Formula  System  Functional  Remark  Electron-impact total ionization cross section (TICS) at 10 eV [Å²]  Electron-impact total ionization cross section (TICS) at 12 eV [Å²]  Electron-impact total ionization cross section (TICS) at 15 eV [Å²]  Electron-impact total ionization cross section (TICS) at 20 eV [Å²]  Electron-impact total ionization cross section (TICS) at 30 eV [Å²]  Electron-impact total ionization cross section (TICS) at 50 eV [Å²]
gaseous MoO2Me  name: methyldioxomolybdenum  binary-encounter-Bethe (BEB) theory on G0W0 levels//ωB97X-D3(BJ)  not checked against measurements  0.0752  0.349  1.42  3.92  7.29  10.2
gaseous Cp  name: cyclopentadienyl radical  binary-encounter-Bethe (BEB) theory on G0W0 levels//ωB97X-D3(BJ)  not checked against measurements  0.388  0.955  2.20  4.71  8.47  11.5
gaseous BClBr  name: bromochloroboron  binary-encounter-Bethe (BEB) theory on G0W0 levels//ωB97X-D3(BJ)  not checked against measurements  0.118  0.394  1.60  3.97  6.96  9.12
gaseous CuCl(NCMe)  name: (acetonitrile)chlorocopper  binary-encounter-Bethe (BEB) theory on G0W0 levels//ωB97X-D3(BJ)  not checked against measurements  0.261  0.987  2.16  4.37  8.12  11.8
gaseous AlF(NH2)2  name: diamidofluoroaluminium  binary-encounter-Bethe (BEB) theory on G0W0 levels//ωB97X-D3(BJ)  not checked against measurements  0.00302  0.379  1.09  2.96  5.80  8.37
gaseous Ge(OH)(dmamp)  name: (1-dimethylamino-2-methyl-2-propoxo)(hydroxo)germanium  binary-encounter-Bethe (BEB) theory on G0W0 levels//ωB97X-D3(BJ)  not checked against measurements  0.377  1.32  3.85  9.68  18.3  25.5
gaseous SiI4  name: silicon tetraiodide  binary-encounter-Bethe (BEB) theory on G0W0 levels//ωB97X-D3(BJ)  not checked against measurements  0.200  2.86  7.84  14.4  21.6  25.2
gaseous SnBr2  name: tin dibromide  binary-encounter-Bethe (BEB) theory on G0W0 levels//ωB97X-D3(BJ)  not checked against measurements  0.0607  1.17  3.80  7.32  11.2  13.3
gaseous YH(OiPr)2  name: hydridodiisopropoxoyttrium  binary-encounter-Bethe (BEB) theory on Hartree-Fock orbitals with an ωB97M-V threshold  not checked against measurements  0.284  0.978  2.94  7.86  15.2  21.5
gaseous SiCl2(NMe2)2  name: dichlorobis(dimethylamino)silane  binary-encounter-Bethe (BEB) theory on G0W0 levels//ωB97X-D3(BJ)  not checked against measurements  0.231  0.895  3.49  9.49  18.1  25.1
gaseous SiFI  name: fluoroiodosilylene  binary-encounter-Bethe (BEB) theory on G0W0 levels//ωB97X-D3(BJ)  not checked against measurements  0.0475  1.03  2.61  4.89  7.75  9.53
gaseous ZnCl(hmds)  name: (bis(trimethylsilyl)amido)chlorozinc  binary-encounter-Bethe (BEB) theory on G0W0 levels//ωB97X-D3(BJ)  not checked against measurements  0.116  0.966  4.46  12.4  23.4  32.0